DFT results

orthorhombic Fe<sub>2</sub>CoNi (#47), (110) facet, d<sub>slab</sub> = 8.1 Å | PBEsol | average nearest-neighbour interatomic distance: 2.435 Å | height difference between the highest and lowest nuclei in the film: 6.051 Å | minimum interatomic distance: 2.424 Å
TiPtSe2Te2 (Cm), sheet, 2 layers | r2SCAN+D3(BJ) | average nearest-neighbour interatomic distance: 2.543 Å | vertical distance between the top and bottom atoms: 9.585 Å | average layer spacing d<sub>avg</sub>: 6.253 Å
tetragonal Zr<sub>2</sub>N (#136), (001) facet, d<sub>slab</sub> = 6.6 Å | PBEsol | average nearest-neighbour interatomic distance: 2.133 Å | height difference between the highest and lowest nuclei in the film: 4.693 Å | minimum interatomic distance: 2.039 Å
orthorhombic PbSe (#63), 2D sheet, 3-layer-thick film | rev-vdW-DF2 | average nearest-neighbour interatomic distance: 2.834 Å | vertical distance between the top and bottom atoms: 14.88 Å | average layer spacing d<sub>avg</sub>: 6.018 Å
orthorhombic NbWS<sub>4</sub> (#51), 2D sheet, 2-layer-thick film | PBE+D3(BJ) | average nearest-neighbour interatomic distance: 2.419 Å | vertical distance between the top and bottom atoms: 9.148 Å | average layer spacing d<sub>avg</sub>: 5.995 Å
ScSbSe2Te (R3m), sheet, 2 layers | PBE+D3(BJ) | average nearest-neighbour interatomic distance: 2.801 Å | vertical distance between the top and bottom atoms: 16.39 Å | average layer spacing d<sub>avg</sub>: 9.623 Å
orthorhombic IrCuGe<sub>2</sub> (#58), (010) facet, d<sub>slab</sub> = 6.6 Å | PBEsol | average nearest-neighbour interatomic distance: 2.419 Å | height difference between the highest and lowest nuclei in the film: 4.968 Å | minimum interatomic distance: 2.405 Å
TiMoC (P3m1), (11-20) surface, 7.5 Å film | PBE | average nearest-neighbour interatomic distance: 2.055 Å | height difference between the highest and lowest nuclei in the film: 5.974 Å | minimum interatomic distance: 1.989 Å
rhombohedral Ti<sub>4</sub>CN<sub>3</sub> (#166), (11-20) facet, d<sub>slab</sub> = 4.5 Å | PBE | average nearest-neighbour interatomic distance: 2.066 Å | height difference between the highest and lowest nuclei in the film: 3.158 Å | minimum interatomic distance: 2.022 Å
trigonal ordered Si<sub>1.5</sub>Ge<sub>0.5</sub>C (#156), (11-20) facet, d<sub>slab</sub> = 4.9 Å | PBEsol | average nearest-neighbour interatomic distance: 1.899 Å | height difference between the highest and lowest nuclei in the film: 4.488 Å | minimum interatomic distance: 1.377 Å
rhombohedral ordered GaSe<sub>0.5</sub>S<sub>0.5</sub> (#160), 2D sheet, 3-layer-thick film | PBE+D3(BJ) | average nearest-neighbour interatomic distance: 2.419 Å | vertical distance between the top and bottom atoms: 20.41 Å | average layer spacing d<sub>avg</sub>: 7.834 Å
D019 MoCo<sub>3</sub>, (0001) facet, d<sub>slab</sub> = 4.1 Å | PBE | average nearest-neighbour interatomic distance: 2.403 Å | height difference between the highest and lowest nuclei in the film: 1.979 Å | minimum interatomic distance: 2.403 Å